Calculations on the reaction CH3CCCCH3* → CH3CCCCH2* + H* on Mo(110) with harmonic transition-state theory on r2SCAN+rVV10//rev-vdW-DF2 (remark: the same calculation in rev-vdW-DF2 missed its lab check on barriers) yield a log10 of the forward rate constant in s⁻¹ (200 °C) of 7.5, a log10 of the forward rate constant in s⁻¹ (300 °C) of 8.5, a log10 of the forward rate constant in s⁻¹ (400 °C) of 9.1 and a log10 of the backward rate constant in s⁻¹ (300 °C, per site at unit coverages) of 6.2.
Calculations on H_i near the a-HfO2/a-In3GaZn2O8 interface (host a-In3GaZn2O8, depth from interface 2: 7.0 Å, bonded neighbors: 1 O at q = +1, 2 In at q = -1) with HISS (remark: one site in one model; shallow levels aren't counted) yield a stable charge across the gap of amorphous In3GaZn2O8 of 1 e.
Calculations on an O atom (in C4H9O; bonded to C, and to 3 Ru of the surface) of reacted butanal (turned into C4H9O (with H from the slab, on Ru)) on H/Ru(0001) (1 ML, fcc hollow) (coverage 0.99 × 10¹⁴ cm⁻²) with PBEsol ΔSCF on r2SCAN+rVV10 geometries (remark: its lab check passed, but had no case like this; other products may be lower) yield a core-level O 1s binding energy (from the Fermi level, calibrated to one measured line) of 531.50 eV.
Calculations on Ba-substituted polar orthorhombic HfO2 with Ba on 3.12% of cation sites and 1.56% of the O sites vacant to compensate it ((001)-oriented film at -3% epitaxial strain, biaxial, one Hf31BaO63 special quasirandom structure, uniform switching through the Pbcm phase, oxygen ions passing through the cation planes) with HSE06 on r2SCAN+rVV10 geometries yield a theoretical band gap (at the transition state) of 5.21 eV.
Calculations on a rhenium dopant on a tin site in rutile SnO2 with DFT (r2SCAN) (remark: the spin is unsure) yield a unpaired electrons (charge +3) of 0.0, a unpaired electrons (charge +2) of 1, a unpaired electrons (charge +1) of 2, a unpaired electrons (charge 0) of 3, a local moment on the Re atom (charge +2, in its PAW sphere) of 0.84 μB and a local moment on the Re atom (charge +1, in its PAW sphere) of 1.65 μB.
With optB88-vdW//r2SCAN+rVV10, we obtain for the reaction MoO2Cl2 → MoOCl2* + O* at a full inhibitor layer of butanethiol (bound by BuSH → C4H9* + S* + ½ H2; 2.7 per nm²) on bare W(110) (1.48 nm² cell) (remark: not checked against measurements; from a constrained structure, not a true saddle; the inhibitors move aside, over an unknown barrier) a transition-state energy (relative to the separated reactants) of -3.01 eV and a shift of the transition-state energy by the inhibitor (inhibited less uninhibited surface, each at its best site) of 1.27 eV.
Calculations on the fcc Cu(111) / CsCl-type ScAl(110) junction (listed from the bottom up, matched at 20:7 surface cells, strained by up to 0.9%, each crystal's close-packed rows turned from the last one's by 6°) with PBEsol + Landauer transport (remark: the same calculation in r2SCAN missed its lab check on sharp joins of pure metals; an idealized interface) yield a specific resistance of 2.72 fΩ m², a mean electron reflection probability (incident from the lower Cu) of 79.8 %, a mean electron reflection probability (incident from the upper ScAl) of 42.0 % and a Landauer conductance per area of 0.2240 ×10¹⁵ S/m².
Calculations on an O atom (bonded to 2 In, 1 Ga and 1 Zn; 3.05 Å from the defect) at interstitial H (charge +1; as a hydroxyl; nearest metals Ga at 2.4 Å, Zn at 2.7 Å, In at 2.7 Å, Ga at 2.8 Å and In at 3.0 Å) in a-In–Ga–Zn–O with cation ratio In:Ga:Zn = 1:2:1 with DFT (r2SCAN) (remark: not checked against measurements; a learned potential made the glass; without the cell's charged background, about 0.2 eV higher per unit of positive charge; with the core hole its sign may differ) yield an initial-state O 1s binding-energy shift (relative to its element's mean in the defect-free film) of 0.06 eV and an initial-state O 1s binding-energy shift (relative to the same atom without the defect) of 0.32 eV.
With r2SCAN+rVV10, we obtain for Sb_4 on NH-terminated TiN(111), NH filling every site of the next N layer (most stable structure that is 3D or stands on the surface) (remark: an idealized termination) a shortest Sb-Sb distance within the cluster of 2.82 Å, a shortest distance to a surface H atom of 2.97 Å, a net Bader charge on the cluster of 0.04 e, a net Hirshfeld spin moment on the cluster of 0.0 μB and an adhesion energy against the free cluster frozen in this shape (positive if bound) of 0.66 eV.
With harmonic transition-state theory on RPBE//rev-vdW-DF2, we obtain for Si3H8* → SiH3SiH2SiH2* + H* on Si-terminated tetragonal MoSi2(112) with 16.9 preadsorbed Si atoms/nm² (periodic surface cell of 1.24 square nanometres) (remark: the surface itself rearranges; the layer rearranges into a lower form than its reference; the layer has a lower arrangement that the search missed; counts from the reactant's rearranged layer; the reactant is unbound in this method, so this means little) a log10 of the forward rate constant in s⁻¹ (200 °C) of 5.2, a log10 of the forward rate constant in s⁻¹ (300 °C) of 6.3 and a log10 of the forward rate constant in s⁻¹ (400 °C) of 7.1.
With scalar-relativistic r2SCAN, we obtain for the S–La pair (neutral atoms, isolated) (lowest unrestricted SCF solution located) a net number of unpaired spins (1.3 Å apart) of 3, a net number of unpaired spins (1.6 Å apart) of 1, a net number of unpaired spins (1.8 Å apart) of 1, a net number of unpaired spins (2 Å apart) of 1 and a net number of unpaired spins (2.2 Å apart) of 1.
With harmonic transition-state theory on optB88-vdW//rev-vdW-DF2, we obtain for the reaction SiH3SiH2SiH2* → SiH3SiH2* + SiH2* on Si-terminated NbSi2(10-12) (remark: the same calculation in rev-vdW-DF2 missed its lab check on barriers) a log10 of the forward rate constant in s⁻¹ (200 °C) of 9.4, a log10 of the forward rate constant in s⁻¹ (300 °C) of 10.2, a log10 of the forward rate constant in s⁻¹ (400 °C) of 10.8 and a log10 of the backward rate constant in s⁻¹ (300 °C, per site at unit coverages) of 7.6.